Relaxed structures from a DFT study of Al(CH3)3 adsorbed on Al/Ni-terminated NiAl(110) precovered with 1.2 iPr-dad per nm²

They can include metastable forms and reference structures, such as a clean host or a free molecule. Learned potentials proposed many of the starting structures, and made any amorphous part.

A slab (Al57C19H41N4Ni56), relaxed in rev-vdW-DF2 with the first 56 atoms held:
177
Lattice="14.112 0 0 -4.704 11.6418 0 0 0 30" pbc="T T F"
Ni 0 0 6
Ni 7.056 0 6
Al 4.704 0.832 6
Al 11.76 0.832 6
Ni 2.352 1.663 6
Ni 9.408 1.663 6
Al 0 2.495 6
Al 7.056 2.495 6
Ni 4.704 3.326 6
Ni 11.76 3.326 6
Al 2.352 4.158 6
Al 9.408 4.158 6
Ni 0 4.989 6
Ni 7.056 4.989 6
Al -2.352 5.821 6
Al 4.704 5.821 6
Ni 2.352 6.652 6
Ni 9.408 6.652 6
Al 0 7.484 6
Al 7.056 7.484 6
Ni -2.352 8.316 6
Ni 4.704 8.316 6
Al 2.352 9.147 6
Al 9.408 9.147 6
Ni 0 9.979 6
Ni 7.056 9.979 6
Al -2.352 10.81 6
Al 4.704 10.81 6
Ni 3.528 0 8.037
Ni 10.584 0 8.037
Al 1.176 0.832 8.037
Al 8.232 0.832 8.037
Ni 5.88 1.663 8.037
Ni 12.936 1.663 8.037
Al 3.528 2.495 8.037
Al 10.584 2.495 8.037
Ni 1.176 3.326 8.037
Ni 8.232 3.326 8.037
Al -1.176 4.158 8.037
Al 5.88 4.158 8.037
Ni 3.528 4.989 8.037
Ni 10.584 4.989 8.037
Al 1.176 5.821 8.037
Al 8.232 5.821 8.037
Ni -1.176 6.652 8.037
Ni 5.88 6.652 8.037
Al 3.528 7.484 8.037
Al 10.584 7.484 8.037
Ni 1.176 8.316 8.037
Ni 8.232 8.316 8.037
Al -1.176 9.147 8.037
Al 5.88 9.147 8.037
Ni -3.528 9.979 8.037
Ni 3.528 9.979 8.037
Al 1.176 10.81 8.037
Al 8.232 10.81 8.037
Al 4.71 0.814 10.032
Ni 2.378 1.671 10.008
Al 0.025 2.523 10.028
Ni 4.692 3.306 10.03
Ni 11.781 3.343 10.006
Al 9.409 4.158 10.024
Ni 0.012 5.008 10.029
Ni 7.036 4.972 10.007
Al 4.68 5.792 10.028
Ni 2.327 6.644 10.007
Al -0.006 7.501 10.031
Ni 0.001 9.979 10.023
Ni 0.003 0.003 10.072
Al 11.764 0.853 10.059
Al 7.051 2.481 10.067
Al 2.352 4.157 10.059
Al -2.347 5.833 10.067
Al 7.052 7.461 10.058
Ni -2.383 8.334 10.114
Ni 4.701 8.311 10.072
Al 2.353 9.147 10.078
Al 9.391 9.152 10.124
Al -2.352 10.809 10.078
Al 4.722 10.804 10.126
Ni 2.383 11.622 10.115
Ni 9.391 1.617 10.161
Ni 9.425 6.697 10.159
Ni 7.056 9.977 10.182
Ni 13.021 1.753 11.944
Ni 8.256 3.34 11.945
Ni 10.561 4.976 11.948
Ni 5.796 6.56 11.944
Ni 3.556 0.04 11.977
Ni 5.809 1.651 11.957
Ni 1.182 3.366 11.992
Ni 3.523 4.948 11.992
Ni -1.106 6.663 11.955
Ni 1.148 8.275 11.976
Ni 10.672 0.086 12.087
Al 1.245 0.913 12.076
Al 10.643 2.553 12.13
Al 8.175 5.762 12.133
Al 3.459 7.401 12.076
Ni 8.149 8.227 12.084
Ni -3.469 9.949 12.063
Ni 3.468 10.006 12.063
Al 3.517 2.502 12.213
Al 5.878 4.114 12.177
Al -1.174 4.2 12.177
Al 1.187 5.813 12.209
Al 5.843 9.016 12.173
Al -1.134 9.173 12.174
Al 1.134 10.783 12.177
Al 8.27 10.938 12.173
Al 8.105 0.868 12.355
Al 10.709 7.445 12.357
N 4.78 9.729 13.625
N 9.33 10.222 13.624
C 8.562 9.022 13.964
C 5.555 10.922 13.963
H 0.922 0.258 14.324
N 8.492 0.969 14.275
N 10.341 7.351 14.282
H 3.76 8.065 14.329
C 9.686 0.463 14.533
H 7.745 2.904 14.474
H 11.091 5.421 14.504
H 7.637 9.258 14.505
H 6.481 10.684 14.501
C 9.151 7.854 14.555
H -1.168 7.062 14.723
H 5.908 1.249 14.8
C 4.29 8.927 14.792
C -4.297 11.03 14.789
H 12.717 0.581 15.026
H 6.081 7.713 15.025
H -2.457 9.899 15.012
H 2.462 10.078 15.024
C 7.914 2.029 15.134
C 10.945 6.312 15.148
H 10.338 0.977 15.255
H 8.516 7.352 15.3
C 6.548 1.562 15.64
C -1.784 6.789 15.595
C 5.414 8.336 15.642
C 3.267 9.663 15.648
C -3.259 10.311 15.641
C 8.686 11.606 15.642
H 9.76 2.903 15.926
H 9.124 5.469 16.028
H -1.265 5.984 16.137
H 6.004 9.119 16.147
H 8.105 10.813 16.142
H 6.038 2.387 16.163
H -3.712 9.488 16.216
H 3.733 10.486 16.212
H 6.652 0.715 16.336
C 8.81 2.475 16.281
C 10.088 5.901 16.336
H -1.862 7.667 16.256
H 13.813 0.607 16.428
H 4.981 7.695 16.427
H 2.823 8.965 16.375
H -2.815 11.018 16.358
H 8.288 3.258 16.848
H 10.625 5.132 16.91
H 9.031 1.649 16.978
H 9.891 6.746 17.016
H 6.726 6.555 17.977
H 7.416 4.949 18.309
H 5.205 2.652 18.733
C 6.811 5.761 18.738
H 3.506 3.153 18.905
C 4.519 3.282 19.319
Al 5.038 5.177 19.358
H 7.393 6.199 19.568
H 3.93 7.511 19.581
H 2.74 6.237 19.948
C 3.795 6.527 20.059
H 4.486 2.863 20.34
H 3.967 6.682 21.138

A slab (Al57C19H41N4Ni56), relaxed in rev-vdW-DF2 with the first 56 atoms held:
177
Lattice="14.112 0 0 -4.704 11.6418 0 0 0 30" pbc="T T F"
Ni 0 0 6
Ni 7.056 0 6
Al 4.704 0.832 6
Al 11.76 0.832 6
Ni 2.352 1.663 6
Ni 9.408 1.663 6
Al 0 2.495 6
Al 7.056 2.495 6
Ni 4.704 3.326 6
Ni 11.76 3.326 6
Al 2.352 4.158 6
Al 9.408 4.158 6
Ni 0 4.989 6
Ni 7.056 4.989 6
Al -2.352 5.821 6
Al 4.704 5.821 6
Ni 2.352 6.652 6
Ni 9.408 6.652 6
Al 0 7.484 6
Al 7.056 7.484 6
Ni -2.352 8.316 6
Ni 4.704 8.316 6
Al 2.352 9.147 6
Al 9.408 9.147 6
Ni 0 9.979 6
Ni 7.056 9.979 6
Al -2.352 10.81 6
Al 4.704 10.81 6
Ni 3.528 0 8.037
Ni 10.584 0 8.037
Al 1.176 0.832 8.037
Al 8.232 0.832 8.037
Ni 5.88 1.663 8.037
Ni 12.936 1.663 8.037
Al 3.528 2.495 8.037
Al 10.584 2.495 8.037
Ni 1.176 3.326 8.037
Ni 8.232 3.326 8.037
Al -1.176 4.158 8.037
Al 5.88 4.158 8.037
Ni 3.528 4.989 8.037
Ni 10.584 4.989 8.037
Al 1.176 5.821 8.037
Al 8.232 5.821 8.037
Ni -1.176 6.652 8.037
Ni 5.88 6.652 8.037
Al 3.528 7.484 8.037
Al 10.584 7.484 8.037
Ni 1.176 8.316 8.037
Ni 8.232 8.316 8.037
Al -1.176 9.147 8.037
Al 5.88 9.147 8.037
Ni -3.528 9.979 8.037
Ni 3.528 9.979 8.037
Al 1.176 10.81 8.037
Al 8.232 10.81 8.037
Ni 7.075 0.017 10.008
Al 4.704 0.832 10.024
Ni 2.332 1.646 10.007
Ni 9.42 1.683 10.029
Al -0.025 2.466 10.028
Ni 11.734 3.319 10.008
Al 9.402 4.176 10.032
Ni 9.408 6.653 10.024
Al 9.414 9.13 10.032
Ni 7.081 9.987 10.008
Al 4.729 10.839 10.028
Ni 9.396 11.622 10.029
Al 11.76 0.832 10.059
Al 7.061 2.507 10.067
Al 2.349 4.135 10.058
Ni -0.002 4.985 10.071
Ni 7.024 5.009 10.116
Al -2.352 5.822 10.078
Al 4.687 5.827 10.124
Al 0.017 7.479 10.125
Al 7.055 7.483 10.079
Ni -2.321 8.297 10.116
Ni 4.706 8.32 10.071
Al 2.355 9.17 10.059
Al -2.358 10.798 10.067
Ni 4.72 3.372 10.159
Ni 2.352 6.653 10.187
Ni -0.017 9.934 10.159
Ni 3.552 0.013 11.947
Ni 5.855 1.65 11.947
Ni 1.092 3.235 11.942
Ni 3.612 10.071 11.943
Ni 10.589 0.041 11.991
Ni 12.93 1.623 11.991
Ni 8.302 3.338 11.955
Ni 10.556 4.95 11.976
Ni 8.26 8.356 11.977
Ni -3.599 9.968 11.956
Al 3.471 2.437 12.134
Al -1.245 4.076 12.075
Ni 3.448 4.902 12.085
Ni 5.937 6.625 12.064
Ni -1.235 6.68 12.063
Ni 1.256 8.406 12.087
Al 5.948 9.23 12.076
Al 1.232 10.869 12.135
Al 1.174 0.789 12.176
Al 8.234 0.876 12.176
Al 10.595 2.487 12.211
Al 1.14 5.689 12.17
Al 8.273 5.848 12.174
Al 10.543 7.458 12.175
Al 3.564 7.617 12.173
Al 8.221 10.818 12.212
Al 6.004 4.12 12.356
Al -1.302 9.187 12.359
N 0.081 6.402 13.621
N 4.626 6.902 13.624
C 3.858 5.703 13.964
C 0.846 7.602 13.967
N 5.639 4.032 14.282
H -0.925 4.726 14.318
H 5.627 8.578 14.329
N -0.938 9.27 14.284
H 6.419 2.113 14.506
H 2.934 5.939 14.505
H 1.771 7.367 14.508
H -1.778 11.16 14.506
C 4.447 4.534 14.55
C 0.256 8.77 14.553
H 8.24 3.788 14.778
C -0.401 5.588 14.785
C 5.111 7.708 14.792
H -3.524 9.418 14.862
H 1.401 4.39 14.996
H 6.956 6.584 15.015
H -2.237 6.723 15.03
H 3.308 8.899 15.033
C 6.245 2.997 15.152
C -1.551 10.294 15.16
H 3.809 4.028 15.29
H 0.893 9.278 15.293
C 7.61 3.495 15.632
C 0.731 4.998 15.625
C -1.427 6.309 15.649
C 6.147 6.985 15.643
C 3.983 8.282 15.647
C -2.884 9.759 15.691
H 0.268 11.246 15.913
H 4.421 2.116 15.984
H 1.314 5.782 16.136
H 3.403 7.489 16.148
H 8.132 2.693 16.177
H 5.694 6.153 16.205
H -0.965 7.131 16.217
H -3.42 10.559 16.227
C 5.37 2.56 16.32
H 7.502 4.363 16.3
C -0.654 10.779 16.29
H 0.308 4.342 16.401
H -1.863 5.603 16.372
H 6.58 7.686 16.373
H -2.721 8.915 16.38
H 4.408 8.925 16.433
H 5.91 1.795 16.896
H -1.199 11.537 16.871
H 5.146 3.396 17.004
H -0.381 9.964 16.98
H 10.517 7.13 18.274
H 7.326 9.291 18.997
C 10.494 7.052 19.376
H 10.011 6.087 19.6
H -2.574 6.996 19.717
H 7.087 7.693 19.717
C 7.555 8.674 19.885
Al 9.504 8.576 20.124
H 7.045 9.157 20.733
H -2.637 10.174 20.654
C -3.659 10.034 21.038
H -4.188 10.997 20.961
H -3.559 9.818 22.116
